crystal & space group & case & theory & volume per atom [A^3/atom] \\
\hline
Sc(NixPd1−x)2Sn (x = 0.75) & Fm-3m, cubic & randomly substituted solid solution & r2SCAN & 15.6 \\